r2SCAN+rVV10 run on α-cristobalite SiO2(101) with 4.9 single silanols per nm², band of the C-C stretch of CH bonded to two C and Mg (the lower in wavenumber of 2 such; one mode per cell) at the reacting site after the step O-SiMe3* + MgCp2 → O-Mg(C5H5)* + Si(C5H5)Me3 (earlier: SiMe3(NMe2) binds at O-H and loses NMe2 as HNMe2), 1.6 nm² cell (remark: not checked against measurements; the product may have lower forms) finished: IR intensity per cell from the dynamic dipole normal to the surface = 0.1 km/mol